| compound | case | method | remark | result |
|---|---|---|---|---|
| bare Ru(0001) slab | bis(cyclopentadienyl)dimethylhafnium adsorbed on a full inhibitor layer of butanal (bound by butanal → C4H7O* + ½ H2; 3.8 per nm²), less one molecule per cell,, 1.57 nm² supercell | r2SCAN+rVV10 | not checked against measurements; the inhibitors move aside, over an unknown barrier | molecular adsorption energy (negative if bound) -1.02 eV |
| bare Cu(111) slab | reaction HfCl4 → HfCl3* + Cl* at a full inhibitor layer of phenol (bound by phenol → C6H5O* + ½ H2; 4.7 per nm²), less one molecule per cell,, lateral cell area 1.48 nm², under 10 Pa of gas | transition-state theory on rev-vdW-DF2//r2SCAN+rVV10 | not checked against measurements; from a constrained structure, not a true saddle; the inhibitors move aside, over an unknown barrier; the product can fall back, so it assumes a further step that takes 1 s; with estimated vibrations | log10 of the net rate per site in s⁻¹, ignoring competing reactions (150 °C) -14.4; log10 of the net rate per site in s⁻¹, ignoring competing reactions (250 °C) -13.9; log10 of the net rate per site in s⁻¹, ignoring competing reactions (350 °C) -13.6 |
| bare Pnma-NiSi(010) (b < a, c) | bis(ethylcyclopentadienyl)ruthenium adsorbed on a full inhibitor layer of aniline (bound by aniline → C6H6N* + H*; 2.7 per nm²), lateral cell area 1.13 nm², under 10 Pa of gas | transition-state theory on r2SCAN+rVV10 | not checked against measurements; the slab has a lower form; with estimated vibrations | log10 of the equilibrium fractional coverage by the intact molecule, ignoring reactions (250 °C) -5.7 |
| amorphous MoO3 with 4.1 OH per nm² (a model of molybdenum's native oxide), carrying the product of O-H* + Ru(tmm)(CO)3 → O-Ru(CO)3(tmm·H)* | reaction Ru(CO)3(tmm·H)* + H2 → Ru(CO)2(tmm·H)(H2)* + CO, lateral cell area 1.46 nm², under 10 Pa of gas | transition-state theory on r2SCAN+rVV10 | not checked against measurements; one patch of a glass that a learned potential made; the ligand could probably leave far faster unaided; with estimated vibrations | Arrhenius activation energy of the reaction from the adsorbed state (250 °C) 1.63 eV; log10 of the prefactor of the reaction from the adsorbed state in s⁻¹ (250 °C) 13.5; log10 of the rate constant of the reaction from the adsorbed state in s⁻¹ (250 °C) -2.2; log10 of the reverse rate constant in s⁻¹ (250 °C) 8.4; log10 of the reaction probability per collision (250 °C) -13.2 |
| a-InGaZnO4 with an OH site density of 6.9 sites/nm² | reaction HfCp(NMe2)3 → Hf(C5H5)(NMe2)2* + NMe2* (with further changes of bonds; HfCp(NMe2)3 = (cyclopentadienyl)tris(dimethylamido)hafnium), lateral cell area 1.16 nm², under 10 Pa of gas | transition-state theory on optB88-vdW//r2SCAN+rVV10 | r2SCAN+rVV10 missed its lab check on sticking probabilities; a lower path may exist; crowded by its periodic images; one patch of a glass that a learned potential made; the slab has a lower form; with estimated vibrations | log10 of the rate constant of the reaction from the adsorbed state in s⁻¹ (250 °C) 3.5 |
| a-HfO2 with an OH site density of 6.7 sites/nm² | diethylzinc adsorbed on a full inhibitor layer of aniline (bound by aniline + OH* → C6H6N* + H2O; 4.2 per nm²), less one molecule per cell,, 1.19 nm² supercell | transition-state theory on optB88-vdW//r2SCAN+rVV10 | not checked against measurements; one patch of a glass that a learned potential made; with estimated vibrations | Arrhenius activation energy of molecular desorption (250 °C) 0.71 eV; log10 of the rate constant of molecular desorption in s⁻¹ (150 °C) 8.6; log10 of the rate constant of molecular desorption in s⁻¹ (250 °C) 10.2; log10 of the rate constant of molecular desorption in s⁻¹ (350 °C) 11.3 |
| amorphous SiO2 after drying, with exposed, strained Si and a free OH coverage of 1.4 per nm² | HfCl4 adsorbed, lateral cell area 1.45 nm², under 10 Pa of gas | transition-state theory on ωB97M-V//r2SCAN+rVV10 | not checked against measurements; one patch of a glass that a learned potential made; the slab has a lower form | log10 of the equilibrium fractional coverage by the intact molecule, ignoring reactions (250 °C) -1.6 |
| bare Co(0001) | reaction Ru(tmm)(CO)3 → C7H5O3Ru* + H* (by C-H scission; Ru(tmm)(CO)3 = tricarbonyl(trimethylenemethane)ruthenium) at a full inhibitor layer of butylphosphonic acid (bound by BuPO3H2 → PC4H10O3* + ½ H2; 5.4 per nm²), less one molecule per cell,, 1.47 nm² cell | optB88-vdW//r2SCAN+rVV10 | not checked against measurements; an unconfirmed saddle; the inhibitors move aside, over an unknown barrier; the top may be a constrained point on the way into the layer | transition-state energy (relative to the separated reactants) 1.79 eV; activation barrier (from the adsorbed state) 2.65 eV; shift of the transition-state energy by the inhibitor (inhibited less uninhibited surface, each at its best site) 3.75 eV |
| NH2/H-terminated Si(100)-(2×1) (one of each per dimer, all NH2 on the same side of the dimer row) | reaction Si-H* + Ru(tmm)(CO)3 → Si-Ru(CO)3(tmm·H)* (Ru(tmm)(CO)3 = tricarbonyl(trimethylenemethane)ruthenium) at a full inhibitor layer of butanethiol (bound by BuSH + NH2* → C4H9S* + NH3; 3.4 per nm²), less one molecule per cell,, 1.18 nm² supercell | optB88-vdW//r2SCAN+rVV10 | not checked against measurements; its electronic state is in doubt | transition-state energy (relative to the separated reactants) 0.89 eV; activation barrier (from the adsorbed state) 1.71 eV; shift of the transition-state energy by the inhibitor (inhibited less uninhibited surface, each at its best site) -0.23 eV |
| bare (100) face of TiN | reaction ZrCp(NMe2)3 → Zr(C5H5)(NMe2)2* + NMe2* (ZrCp(NMe2)3 = (cyclopentadienyl)tris(dimethylamido)zirconium) at a full inhibitor layer of butanethiol (bound by BuSH → C4H9S* + ½ H2; 5.6 per nm²), less one molecule per cell,, lateral cell area 1.78 nm², under 10 Pa of gas | transition-state theory on r2SCAN+rVV10 | not checked against measurements; from a constrained structure, not a true saddle; its electronic state is in doubt; the inhibitors move aside, over an unknown barrier; the reference layer relaxed to a lower form; with estimated vibrations | log10 of the prefactor of the reaction from the adsorbed state in s⁻¹ (250 °C) 8.1; log10 of the rate constant of the reaction from the adsorbed state in s⁻¹ (250 °C) -44.0 |
| amorphous Si3N4 with 4.3 NH2 and 4.3 NH per nm² | reaction N-H* + Hf(NMe2)4 → N-Hf(NMe2)3* + HNMe2 (Hf(NMe2)4 = tetrakis(dimethylamido)hafnium) at a full inhibitor layer of (3-aminopropyl)triethoxysilane (bound by APTES → SiC9H22NO3* + H*; 1.7 per nm²), 1.16 nm² cell | optB88-vdW//r2SCAN+rVV10 | not checked against measurements; an unconfirmed saddle; its edge-sharing tetrahedra may be unusually reactive; one patch of a glass that a learned potential made; the reference layer relaxed to a lower form; the slab has a lower form | transition-state energy (relative to the separated reactants) -0.17 eV; activation barrier (from the adsorbed state) 1.10 eV; shift of the transition-state energy by the inhibitor (inhibited less uninhibited surface, each at its best site) 0.77 eV |
| a-WO3 with 4.1 OH/nm² (W native oxide model) | reaction MoCl5 → MoCl4* + Cl* at a full inhibitor layer of ethanol (bound by EtOH + OH* → C2H5O* + H2O; 3.4 per nm²), 1.46 nm² supercell | r2SCAN+rVV10 | one patch of a glass that a learned potential made | reacting Mo-O distance at the transition state 1.80 Å; reacting Cl-W distance at the transition state 2.38 Å; reacting Mo-Cl distance at the transition state 3.20 Å; reacting O-W distance at the transition state 2.01 Å |
| bare W(110) slab | WF6 adsorbed on a full inhibitor layer of acetylacetone (enol) (bound by Hacac → C5H7O2* + ½ H2; 2.7 per nm²), 1.48 nm² supercell | rev-vdW-DF2//r2SCAN+rVV10 | not checked against measurements; the adsorbed precursor is ionized, so this holds only at about one per cell | molecular adsorption energy (negative if bound) -0.65 eV |
| hydroxylated monoclinic ZrO2(-111), with 4.5 bridging OH per nm² | reaction Ru(acac)2(CO)2 → Ru(acac)(CO)2* + acac* (Ru(acac)2(CO)2 = bis(acetylacetonato)dicarbonylruthenium), 1.33 nm² cell, gas at 10 Pa | transition-state theory on r2SCAN+rVV10 | this method missed its lab check on sticking probabilities; a higher saddle may lie on the way; crowded by its periodic images; includes a rearrangement of the surface; the adsorbed molecule has a nearly broken bond | Arrhenius activation energy of the reaction from the adsorbed state (250 °C) 1.43 eV; log10 of the prefactor of the reaction from the adsorbed state in s⁻¹ (250 °C) 14.0; log10 of the rate constant of the reaction from the adsorbed state in s⁻¹ (250 °C) 0.3; log10 of the forward rate per site in s⁻¹, ignoring the reverse reaction (250 °C) 0.3 |
| a-Al2O3 with an OH site density of 7.2 sites/nm² | reaction O-[C5H10F3Si]* + MoO2Cl2 → O-MoOCl2(O[C5H10F3Si])* at a full inhibitor layer of (dimethylamino)dimethyl(3,3,3-trifluoropropyl)silane (bound by SiMe2(C2H4CF3)(NMe2) + H* → SiC5H10F3* + C2H7N; 1.8 per nm²), lateral cell area 1.11 nm², under 10 Pa of gas | transition-state theory on optB88-vdW//r2SCAN+rVV10 | not checked against measurements; one patch of a glass that a learned potential made; the slab has a lower form; with estimated vibrations | log10 of the rate constant of the reaction from the adsorbed state in s⁻¹ (400 °C) 2.4 |
| bare cubic TaN(100), distorted | pyridine adsorbed, lateral cell area 1.54 nm², under 10 Pa of gas | transition-state theory on optB88-vdW//r2SCAN+rVV10 | not checked against measurements; a structure isn't fully relaxed; its electronic state is in doubt; the ideal slab's distortion is peculiar to this cell | log10 of the equilibrium fractional coverage by the intact molecule, ignoring reactions (250 °C) 0.0 |